{"formula": "orthorhombic strontium gallium phosphide (SrGaP)", "sg": "No. 62", "xc": "r²SCAN", "shortest Ga–P bond length [Å]": 2.45, "shortest Sr–P bond length [Å]": 3.00}
{"formula": "InZrCl5", "sg": "C2/c", "xc": "r2SCAN+rVV10", "shortest Zr–Cl bond length [Å]": 2.41, "shortest In–Cl bond length [Å]": 3.08}
{"formula": "Ta5Co", "sg": "Cmmm", "xc": "r²SCAN", "shortest Ta–Co bond length [Å]": 2.69, "minimum Ta–Ta interatomic distance [Å]": 2.77}
{"formula": "orthorhombic Ca3Ni3Zn8 intermetallic", "sg": "No. 71", "xc": "r²SCAN", "shortest Ni–Zn bond length [Å]": 2.42, "shortest Ca–Ni bond length [Å]": 2.90, "shortest Ca–Zn bond length [Å]": 2.97}
{"formula": "cubic tantalum aluminum antimonide (Ta6AlSb)", "sg": "No. 200", "xc": "r²SCAN", "minimum Ta–Ta interatomic distance [Å]": 2.59, "shortest Ta–Al bond length [Å]": 2.92, "shortest Ta–Sb bond length [Å]": 2.93}
{"formula": "tetragonal magnesium tin sulfide (Mg2SnS4)", "sg": "No. 91", "xc": "r²SCAN", "shortest Mg–S bond length [Å]": 2.44, "shortest Sn–S bond length [Å]": 2.51}
{"formula": "tetragonal Sc2TiCu intermetallic", "sg": "No. 123", "xc": "r²SCAN", "shortest Sc–Cu bond length [Å]": 2.81, "shortest Sc–Ti bond length [Å]": 3.09}
{"formula": "trigonal CaAlIO6", "sg": "No. 163", "xc": "r²SCAN", "shortest I–O bond length [Å]": 1.88, "shortest Al–O bond length [Å]": 1.91, "shortest Ca–O bond length [Å]": 2.38}
{"formula": "MoCr", "sg": "Pm-3m", "xc": "r²SCAN", "shortest Mo–Cr bond length [Å]": 2.61}
{"formula": "trigonal potassium lead cerium bromide (KPbCeBr6)", "sg": "No. 163", "xc": "r2SCAN+U", "shortest Ce–Br bond length [Å]": 2.93, "shortest Pb–Br bond length [Å]": 3.04, "shortest K–Br bond length [Å]": 3.32}
{"formula": "Ce5Cu19P12", "sg": "P31m", "xc": "r²SCAN", "shortest Cu–P bond length [Å]": 2.24, "shortest Ce–P bond length [Å]": 2.91}
{"formula": "orthorhombic mercury zinc sulfide (HgZnS2)", "sg": "No. 33", "xc": "r²SCAN", "shortest Zn–S bond length [Å]": 2.33, "shortest Hg–S bond length [Å]": 2.56}